DFT results

We ran DFT (r2SCAN) on Li<sub>2</sub>TiWO<sub>6</sub> (Pnn2) and found that its density is 5.47 g/cm³, its energy above competing phases is 39 meV/atom and its cohesive energy is 5.94 eV/atom.
We ran DFT (r2SCAN) on Sc3N2S (P-3m1) and found that its phonon-limited resistivity at 300 K along the best direction in r2SCAN is 11.80 μΩ cm, its ratio of the highest to the lowest resistivity by direction in r2SCAN is 5.44, its phonon-limited resistivity at 77 K by Ziman's formula in r2SCAN is 0.63 μΩ cm, its rise of the phonon-limited resistivity with temperature at 300 K is 0.48 % per K, its Drude lifetime of the electrons at 300 K in r2SCAN is 20.7 fs and its plasma energy in r2SCAN is 3.82 eV.
When TbMgNi<sub>4</sub>H<sub>4</sub> (Pmn2<sub>1</sub>) is calculated with DFT (r2SCAN) (remark: 4f moments left out), the largest atomic moment is 0.35 μB, the magnetisation is 0.00 T, the size of the spin polarisation at Fermi level is 0.0 % and the lead of parallel spins over the best other order is -8 meV per magnetic atom.
We ran HSE06, on the structure from r2SCAN, of the electrons alone on K<sub>2</sub>SiF<sub>6</sub> (P-3m1) and found that its refractive index in HSE06 is 1.387 and its birefringence in HSE06 is 0.010. When K2SiF6 (hieratite, cubic, Fm-3m) is measured, the refractive index is 1.347 (at 589 nm).
We ran DFT (r2SCAN) on Ac<sub>2</sub>BiPo (P4/mmm) and found that its spin polarisation of the current, negative for the minority spin is 0.0 %.
When Hf<sub>2</sub>InB (P6<sub>3</sub>/mmc) is calculated with DFT (r2SCAN), the resistivity at 300 K is 27.7 μΩ cm.
When LiScTe<sub>2</sub> (R-3m) is calculated with r2SCAN+rVV10, the density is 4.95 g/cm³, the energy above competing phases is 16 meV/atom and the cohesive energy is 4.09 eV/atom.
We ran scattering in proportion to the density of states in r2SCAN on Rb<sub>2</sub>AuBi (Cmcm) (temperature: 600, doping: 19) and found that its Seebeck coefficient with 10¹⁹ electrons per cm³ at 600 K, with scattering in proportion to the density of states is -172 μV/K and its Seebeck coefficient with 10¹⁹ holes per cm³ at 600 K, with scattering in proportion to the density of states is 490 μV/K.
When SnI<sub>2</sub>·3H<sub>2</sub>O (C2) is calculated with rev-vdW-DF2, the volume is 18.9 Å³ per atom.
We ran RPBE on LaNiSb (P6<sub>3</sub>/mmc) (compare: mixture) and found that its volume in RPBE is 24.63 Å³ per atom and its formation energy in RPBE is -0.871 eV per atom.
When Sc<sub>3</sub>InO (Pm-3m) is calculated with PBEsol with the coupling to phonons, the Sommerfeld coefficient γ is 9.55 mJ/(mol K²).
When BaPdTe (P213) is calculated with DFT (r2SCAN), the volume is 30.6 Å³ per atom.
When Sc2BiSb (R-3m) is calculated with r2SCAN, from the optical spectrum, the plasma energy of the free electrons is 2.58 eV.
We ran DFT (LDA) on Th<sub>2</sub>Zn (I4/mcm) and found that its calculated band gap is 0.00 eV.
When ilmenite (FeTiO<sub>3</sub>) is calculated with DFT (r2SCAN), the density is 4.91 g/cm³, the energy above competing phases is 28 meV/atom and the cohesive energy is 6.12 eV/atom. As measured, it has a density of 4.7 g/cm³ (ilmenite).
When NbSb (P6<sub>3</sub>/mmc) is calculated with r2SCAN+rVV10, the energy of formation is -0.22 eV per atom.
We ran rev-vdW-DF2 on SiIBr3 (R3m) and found that its energy of formation is -0.62 eV per atom.
When SrZnH (Cmcm) is calculated with r2SCAN+rVV10, the volume is 21.4 Å³ per atom.
When Bi<sub>2</sub>HgSe<sub>2</sub>Br<sub>4</sub> (C2/m) is calculated with DFT (r2SCAN) (remark: without LO-TO splitting), the top optical phonon is 226 cm⁻¹.
We ran DFT (r2SCAN) on Ag13OsO6 (Fm-3c) and found that its calculated band gap is 0.00 eV.
We ran r2SCAN+rVV10 on In<sub>3</sub>Bi<sub>2</sub> (P-3m1) and found that its energy of formation is 0.05 eV per atom.
When Li<sub>2</sub>NiMnO<sub>4</sub> (P2/c) is calculated with r2SCAN+U, the net moment is 0.00 μB per atom.
We ran DFT (PBEsol) on hexagonal Li<sub>2</sub>O<sub>2</sub> (P6<sub>3</sub>/mmc) (temperature: 300) and found that its lattice thermal conductivity in its best direction at 300 K by the Boltzmann equation in PBEsol is 6.15 W/(m K), its mean lattice thermal conductivity with one isotope of each element at 300 K by the Boltzmann equation in PBEsol is 5.75 W/(m K), its share of the heat-carrying phonons' scattering that is by four-phonon collisions at 300 K by the Boltzmann equation in PBEsol is 19 % and its free path beyond which half of the heat is carried at 300 K by the Boltzmann equation in PBEsol is 5.6 nm.
We ran r2SCAN+rVV10 on Cs<sub>2</sub>K<sub>2</sub>ZnP<sub>2</sub> (R-3m) (element: K) and found that its lowest frequency by r2SCAN with dispersion forces among the optical phonons at the zone's centre and the waves that double the cell is 24 cm⁻¹.
We ran an independent-particle absorption spectrum (r2SCAN+D4, shifted to HSE06's gap) on AsSI (P2<sub>1</sub>/c) (remark: by direct transitions alone, 0.15 eV above the indirect gap) and found that its photon energy at which absorption reaches 1 per μm is 2.80 eV.
When CsGa<sub>2</sub>SbSe<sub>2</sub> (P-4m2) is calculated with an independent-particle absorption spectrum (r2SCAN+rVV10, shifted to HSE06's gap), the birefringence at 589 nm is 0.060, the refractive index at 589 nm is 2.90 and the calculated height of the onset of absorption above the band gap is 0.06 eV.
When KLaSe<sub>2</sub> (R-3m) is calculated with hybrid DFT (HSE06), the calculated band gap is 2.99 eV.
We ran r2SCAN+rVV10 on KCuTiTe<sub>3</sub> (Cmcm) and found that its density is 5.40 g/cm³, its energy above competing phases is 31 meV/atom, its cohesive energy is 3.70 eV/atom and its states at Fermi level is 0.10 per eV per atom.
We ran r2SCAN+rVV10 on NaTl<sub>2</sub>BiCl<sub>6</sub> (Fm-3m) and found that its density is 4.78 g/cm³ and its cohesive energy is 3.00 eV/atom.
When LuHSe<sub>2</sub> (Cmc2<sub>1</sub>) is calculated with r2SCAN+D3, the density is 5.64 g/cm³ and the energy above competing phases is 33 meV/atom.
We ran DFT (PBEsol) on CuS (R3m) and found that its density is 4.88 g/cm³ and its states at Fermi level is 0.29 per eV per atom. Experimentally, CuS (covellite, P63/mmc) has a density of 4.8 g/cm³.
When Sc<sub>2</sub>SnC MAX phase is calculated with DFT (PBEsol), the resistivity at 300 K of a square wire 8 nm wide is 27.0 μΩ cm.